Calculated properties

Ba9PdPt3 (space group P2_1/m, no. 11) by r2SCAN meta-GGA => 5d-projected local density of states at the Fermi level per eV per barium atom 0.65, 4d-projected local density of states at the Fermi level per eV per palladium atom 0.069, 5d-projected local density of states at the Fermi level per eV per platinum atom 0.051
MgRu2As2 (space group I4/mmm, no. 139) by r2SCAN meta-GGA => 4d-projected local density of states at the Fermi level per eV per ruthenium atom 0.40, 4s-projected local density of states at the Fermi level per eV per arsenic atom 0.040, 4p-projected local density of states at the Fermi level per eV per arsenic atom 0.15
Sr2Pd4PtSn3 (space group P-4m2) by r2SCAN meta-GGA => 4d-projected local density of states at the Fermi level per eV per strontium atom 0.40, 4d-projected local density of states at the Fermi level per eV per palladium atom 0.31, 5d-projected local density of states at the Fermi level per eV per platinum atom 0.52, 5s-projected local density of states at the Fermi level per eV per tin atom 0.058, 5p-projected local density of states at the Fermi level per eV per tin atom 0.63
TiTa2W2Mo4 (space group C2/m) by r2SCAN meta-GGA => 3d-projected local density of states at the Fermi level per eV per titanium atom 0.54, 5d-projected local density of states at the Fermi level per eV per tantalum atom 0.35, 5d-projected local density of states at the Fermi level per eV per tungsten atom 0.38, 4d-projected local density of states at the Fermi level per eV per molybdenum atom 0.39
NiPtS4 (space group C2/m, no. 12) by r2SCAN+rVV10 => 3d-projected local density of states at the Fermi level per eV per nickel atom 0.40, 5d-projected local density of states at the Fermi level per eV per platinum atom 0.046, 3p-projected local density of states at the Fermi level per eV per sulfur atom 0.23
Nb5Ru6Zn (space group Cmmm, no. 65) by r2SCAN meta-GGA => 4d-projected local density of states at the Fermi level per eV per niobium atom 1.02, 4d-projected local density of states at the Fermi level per eV per ruthenium atom 0.74, 3d-projected local density of states at the Fermi level per eV per zinc atom 0.006
AgAu5 (space group Amm2, no. 38) by r2SCAN meta-GGA => 4d-projected local density of states at the Fermi level per eV per silver atom 0.041, 5d-projected local density of states at the Fermi level per eV per gold atom 0.074
Y2Sc4C3Bi3 (space group C2/c, no. 15) by r2SCAN meta-GGA => 4d-projected local density of states at the Fermi level per eV per yttrium atom 0.53, 3d-projected local density of states at the Fermi level per eV per scandium atom 0.43, 2p-projected local density of states at the Fermi level per eV per carbon atom 0.018, 6s-projected local density of states at the Fermi level per eV per bismuth atom 0.015, 6p-projected local density of states at the Fermi level per eV per bismuth atom 0.23